## ilmenite-type zinc metastannate, N substituting for O (NO)
r2SCAN with HSE06 band edges results
photoluminescence linewidth at 300 K for recombination of a valence-band hole with the defect in charge state -1: 0.54 eV

## Li₃SbO₄ (lithium orthoantimonate) (P2/c), Sb-on-Li antisite (SbLi), site 2e at 0 0.07 0.25
r2SCAN with HSE06 band edges results
remark: further charges may be stable
photoluminescence linewidth at 300 K for recombination of a valence-band hole with the defect in charge state +3: 0.81 eV

## SiC (P3m1), Al on C's site, site 1c at 2/3 1/3 0.95
r2SCAN with HSE06 band edges results
remark: further charges may be stable
photoluminescence linewidth at 300 K for recombination of a valence-band hole with the defect in charge state -1: 0.42 eV

## Ca2Al2O5 (Ima2), interstitial O
r2SCAN with HSE06 band edges results
remark: further charges may be stable
spectral width of the emission at T = 300 K (e⁻ capture, initial q = -1): 0.70 eV

## MgBeSe2 (I-42d), Mn on Mg's site
r2SCAN with HSE06 band edges results
remark: Its formation energy is below zero at every Fermi level, so either the crystal takes up this defect in bulk, or a competing phase that would limit it isn't listed
spectral width of the emission at T = 300 K (e⁻ capture, initial q = +1): 0.33 eV

## Zn₂SnO₄ (zinc orthostannate) (Cmmm), Ni substituting for Sn (NiSn)
r2SCAN with HSE06 band edges results
remark: further charges may be stable
photoluminescence linewidth at 300 K for recombination of a valence-band hole with the defect in charge state -1: 0.42 eV

## Cd₂ZnS₃ (Imm2), S-on-Zn antisite (SZn)
r2SCAN with HSE06 band edges results
spectral width of the emission at T = 300 K (e⁻ capture, initial q = +1): 0.44 eV

## CuInTe₂ (copper indium telluride) (I4̄2d), Sn substituting for In (SnIn)
r2SCAN+rVV10 with HSE06 band edges results
photoluminescence linewidth at 300 K for recombination of a valence-band hole with the defect in charge state 0: 0.24 eV